First-principles data

Task: estimate the r²SCAN result for TiNi3 (P63/mmc).
Answer: formation energy from the elements -0.45 eV atom⁻¹
In the lab, TiNi3 (D024, P63/mmc) shows a formation enthalpy of -140 kJ/mol.

Task: estimate the r²SCAN result for tetragonal ZrTi2Pd3 (No. 123).
Answer: formation energy from the elements -0.54 eV atom⁻¹

Q: What does r²SCAN give for ScZrP (Pnma)?
A: The formation energy from the elements is -1.15 eV atom⁻¹.

Q: What does r2SCAN+U give for trigonal AcAlPuO6 (No. 149)?
A: The formation energy from the elements is -3.13 eV atom⁻¹.